DFT results

At the HSE level, a complex of a tantalum-for-hafnium substitution and an yttrium-for-hafnium substitution in ferroelectric orthorhombic hafnium oxide (charge +1, spin 1/2, about C1 symmetry, nucleus: Hf with 7 O at 2.03 to 2.28 Å, 4.53 Å from the atom with the most spin) (remark: the electron may be partly the host's own) shows a local spin population from Voronoi analysis of 0.002 electrons, a site-projected net spin of p character (PAW sphere) of 0.001 electrons and an atomic d spin population ρ_d (PAW sphere) of -0.001 electrons.

At the r²SCAN on HSE06 geometries level, a complex of a carbon antisite on the silicon site and a silicon antisite on the carbon site in 4H-silicon carbide in P6_3mc (4H polytype, charge +1, spin 1/2, on the hexagonal site of C and the quasi-cubic site of Si, about Cs symmetry, nucleus: C with 4 Si at 1.87 to 1.91 Å, 3.11 Å from the atom with the most spin, mean of 2 alike) shows a local spin population from Voronoi analysis of 0.111 electrons.